DFT results

formula	symmetry	method	states at the Fermi level [per eV per atom]
BaPtAl	P4/nmm	r2SCAN+rVV10	0.62
La2GeSi3	Imm2	r2SCAN	0.47
Y10In3Sn3	P-62m	r2SCAN	0.42
Sr2Pd3Sb2	C2/m	r2SCAN	0.39
Ba6Sb2NSe	P2_1/c	r2SCAN+rVV10	0.38
ScIrSi2	Pnma	r2SCAN	0.15
Cs3Ba2CeO6	C2/m	r2SCAN	0.78
Ti2Pd4Cu3	C2/m	r2SCAN	0.56
ScMnAu4	P4/mmm	r2SCAN	0.35
ErZnSn2	P4/nmm	r2SCAN	0.38
RaCe2Mn2O7	I4/mmm	r2SCAN+U	0.27
Ba2Ag3AuZn4	P-4m2	r2SCAN	0.42